AM05 predicts that the (110) surface of hafnium titanium silicide HfTiSi4 (F222) (6.3 Å thick film) (remark: doubtful: it includes the strain energy of another functional's geometry) has a surface energy of 2.47 J/m2.
r2SCAN+D3(BJ) predicts that Zr2Pt3S3Se7 (P3m1) has a lattice constant a of 3.697 Å and a lattice constant c of 27.73 Å.
PBEsol gives the (11-20) surface of B2NP (P3m1) (5.8 Å thick film) a computed band gap of 0.82 eV.
PET-MAD-S 1.6 (machine-learned potential) gives the indium gallium antimonide In2GaSb3 (Imm2) a bulk modulus of 44 GPa.